{"compound": "Hf4Nb2CN5", "space_group": "P3m1", "method": "DFT (PBE)", "electronic density of states near the Fermi level (within about 0.4 eV) [states/eV per atom]": 0.295}
{"compound": "hexagonal Ga₂Sr", "space_group": "P6/mmm", "system": "Ca substituting for Sr (CaSr), 1 in 8", "method": "DFT (PBEsol)", "electronic density of states near the Fermi level (within about 0.4 eV) [states/eV per atom]": 0.453}
{"compound": "Nb", "system": "Zr substitutional (ZrNb), 1 in 32", "method": "DFT (LDA)", "electronic density of states near the Fermi level (within about 0.4 eV) [states/eV per atom]": 1.417}
{"compound": "hexagonal CaFe₂Mg₉", "space_group": "P6/mmm", "method": "DFT (PBEsol)", "electronic density of states near the Fermi level (within about 0.4 eV) [states/eV per atom]": 0.732, "spin polarization near EF [%]": -30.21, "largest local spin magnetic moment μ_spin [μB]": 2.410}
{"compound": "cubic Al₄CuNi₃", "space_group": "Im-3m", "method": "DFT (PBE)", "electronic density of states near the Fermi level (within about 0.4 eV) [states/eV per atom]": 0.334, "Voigt–Reuss–Hill shear modulus [GPa]": 69.31, "E_VRH [GPa]": 180.2, "ΔE_mix vs. Pm-3m NiAl and Pm-3m CuAl [meV atom⁻¹]": -21.39}
{"compound": "tetragonal Ba₂FeO₆Ta", "space_group": "P4/mmm", "system": "H substituting for O (HO) (next to 2 Fe), 4.17% H", "method": "DFT (LDA)", "electronic density of states near the Fermi level (within about 0.4 eV) [states/eV per atom]": 0.279, "spin polarization near EF [%]": -49.32}
{"compound": "trigonal HfSe₃TeZr", "space_group": "P3m1", "system": "neutral Hf on the Zr site (HfZr), 24-atom cell", "method": "r2SCAN+D3(BJ)", "electronic density of states near the Fermi level (within about 0.4 eV) [states/eV per atom]": 0.157}
{"compound": "ScCu2", "space_group": "I4/mmm", "system": "Li substituting for Cu, 1 in 18", "method": "DFT (PBE)", "electronic density of states near the Fermi level (within about 0.4 eV) [states/eV per atom]": 0.418}
{"compound": "cubic AgP₄TiZn₃", "space_group": "P-43m", "system": "neutral P on the Ti site (PTi), 36-atom cell", "method": "DFT (r2SCAN)", "remark": "doubtful", "electronic density of states near the Fermi level (within about 0.4 eV) [states/eV per atom]": 0.299}
{"compound": "cubic N₄Sc₃Ti", "space_group": "Pm-3m", "method": "rSCAN", "remark": "doubtful", "electronic density of states near the Fermi level (within about 0.4 eV) [states/eV per atom]": 0.167}
{"compound": "1T-PtSe2", "space_group": "P-3m1", "system": "P substituting for Se, 16.7% P", "method": "r2SCAN+D3(BJ)", "remark": "doubtful: the average over energy may be far from the value at the Fermi level itself, and can even change the other way", "electronic density of states near the Fermi level (within about 0.4 eV) [states/eV per atom]": 0.226}
{"compound": "Ti2CTe2", "space_group": "I4/mmm", "system": "Sb substituting for Te, 1 in 10", "method": "r2SCAN+rVV10", "electronic density of states near the Fermi level (within about 0.4 eV) [states/eV per atom]": 0.635}
{"compound": "diamond-cubic Ge", "space_group": "Fd-3m", "system": "As substituting for Ge, 6.25% As", "method": "rev-vdW-DF2", "electronic density of states near the Fermi level (within about 0.4 eV) [states/eV per atom]": 0.191}
{"compound": "LuCu5", "space_group": "F-43m", "method": "DFT (PBE)", "electronic density of states near the Fermi level (within about 0.4 eV) [states/eV per atom]": 0.493}
{"compound": "NiCo2S4", "space_group": "I41/amd", "method": "DFT (PBEsol)", "electronic density of states near the Fermi level (within about 0.4 eV) [states/eV per atom]": 0.519}
{"compound": "tetragonal BiH₆In", "space_group": "P4/mmm", "system": "neutral interstitial Li (Liᵢ), 32-atom cell", "method": "DFT (LDA)", "remark": "doubtful", "electronic density of states near the Fermi level (within about 0.4 eV) [states/eV per atom]": 0.077}
{"compound": "WN", "space_group": "P63mc", "system": "Ta substituting for W, 1 in 18", "method": "DFT (r2SCAN)", "electronic density of states near the Fermi level (within about 0.4 eV) [states/eV per atom]": 0.632}
{"compound": "trigonal LuN₃Sc₂", "space_group": "P-3m1", "method": "DFT (PBEsol)", "electronic density of states near the Fermi level (within about 0.4 eV) [states/eV per atom]": 0.038, "Voigt–Reuss–Hill shear modulus [GPa]": 160.2, "E_VRH [GPa]": 379.5, "second-order elastic constant C11 [GPa]": 413.8, "second-order elastic constant C12 [GPa]": 94.91, "second-order elastic constant C13 [GPa]": 92.74}
{"compound": "tetragonal AlI₂Pd₄Ru", "space_group": "I4/mmm", "method": "PBE+D3(BJ)", "electronic density of states near the Fermi level (within about 0.4 eV) [states/eV per atom]": 0.761}
{"compound": "FeSb3", "space_group": "Im-3", "system": "Bi substituting for Sb, 1 in 24", "method": "DFT (PBE)", "electronic density of states near the Fermi level (within about 0.4 eV) [states/eV per atom]": 0.732, "spin polarization near EF [%]": -67.07, "total spin magnetic moment of the cell [μB]": 7.698, "largest local spin magnetic moment μ_spin [μB]": 1.008}
{"compound": "hexagonal MoSi", "space_group": "P-6m2", "method": "AM05", "electronic density of states near the Fermi level (within about 0.4 eV) [states/eV per atom]": 0.420}
{"compound": "orthorhombic CNTaW", "space_group": "Pmm2", "system": "Nb substituting for Ta (NbTa), 25% Nb", "method": "DFT (PBE)", "electronic density of states near the Fermi level (within about 0.4 eV) [states/eV per atom]": 0.107}
{"compound": "HfZrTi2N4", "space_group": "Pmmm", "method": "DFT (r2SCAN)", "electronic density of states near the Fermi level (within about 0.4 eV) [states/eV per atom]": 0.400}
{"compound": "D023 Al₃Hf", "space_group": "I4/mmm", "method": "revPBE", "electronic density of states near the Fermi level (within about 0.4 eV) [states/eV per atom]": 0.278}
{"compound": "tetragonal B₂ReTi₂", "space_group": "P4/mbm", "system": "F substituting for B (FB), 12.5% F", "method": "DFT (r2SCAN)", "electronic density of states near the Fermi level (within about 0.4 eV) [states/eV per atom]": 0.339}
{"compound": "MoReS3Te", "space_group": "P3m1", "system": "Bi substituting for Te, 1 in 4", "method": "optB88-vdW", "electronic density of states near the Fermi level (within about 0.4 eV) [states/eV per atom]": 0.293}
{"compound": "orthorhombic GeMoSi", "space_group": "Cmcm", "system": "W substituting for Mo (WMo), 25% W", "method": "WC", "electronic density of states near the Fermi level (within about 0.4 eV) [states/eV per atom]": 0.197}
{"compound": "triclinic GePdPt", "space_group": "P1", "system": "neutral Pt-site vacancy (VPt) (site 2 of 3), 27-atom cell", "method": "DFT (PBE)", "electronic density of states near the Fermi level (within about 0.4 eV) [states/eV per atom]": 0.252}
{"compound": "TaWSe4", "space_group": "P-3m1", "method": "r2SCAN+D3(BJ)", "electronic density of states near the Fermi level (within about 0.4 eV) [states/eV per atom]": 0.340}
{"compound": "orthorhombic ordered Si₁.₅Ge₀.₅C", "space_group": "Imm2", "system": "P substituting for C (PC), 25% P", "method": "PBE+D3(BJ)", "electronic density of states near the Fermi level (within about 0.4 eV) [states/eV per atom]": 0.149}
{"compound": "NTi", "system": "P substituting for N (PN), 1 in 16", "method": "PW91", "electronic density of states near the Fermi level (within about 0.4 eV) [states/eV per atom]": 0.426}
{"compound": "monoclinic B₄Fe₃Ni", "space_group": "Pm", "method": "DFT (LDA)", "electronic density of states near the Fermi level (within about 0.4 eV) [states/eV per atom]": 0.672, "spin polarization near EF [%]": -49.35, "largest local spin magnetic moment μ_spin [μB]": 0.879}